Pd-Pt-Bi compound PdPtBi2 [P-3m1] | r2SCAN | density: 13.08 g/cm³ | energy above competing phases: -6 meV/atom | cohesive energy: 3.88 eV/atom | states at Fermi level: 0.50 per eV per atom
CGe15O56Sc16 [R-3m] | r2SCAN | density: 5.15 g/cm³ | energy above competing phases: 83 meV/atom | cohesive energy: 5.96 eV/atom
lanthanum nitride La3N2 [R-3m] | r2SCAN | density: 6.38 g/cm³ | energy above competing phases: 9 meV/atom | cohesive energy: 5.51 eV/atom | states at Fermi level: 0.63 per eV per atom
Sr-Al compound SrAl4 [I4/mmm] | r2SCAN+rVV10 | density: 2.94 g/cm³ | cohesive energy: 3.65 eV/atom | states at Fermi level: 0.249 per eV per atom; vs experiment: density 2.948 g/cm³ (X-ray density)
BaSe3Si [C2/m] | r2SCAN+rVV10 | density: 4.72 g/cm³ | energy above competing phases: 22 meV/atom | cohesive energy: 4.36 eV/atom
zirconium titanium nitride Zr3TiN4 [R-3m] | r2SCAN | density: 6.86 g/cm³ | energy above competing phases: 48 meV/atom | cohesive energy: 7.02 eV/atom | states at Fermi level: 0.34 per eV per atom
La2Ni4GaSi3 [P4mm], no spin | r2SCAN | density: 6.66 g/cm³ | cohesive energy: 5.04 eV/atom | states at Fermi level: 0.768 per eV per atom
Ti36In18N17F [P-3m1], no spin | r2SCAN | density: 6.50 g/cm³ | cohesive energy: 5.27 eV/atom | states at Fermi level: 0.531 per eV per atom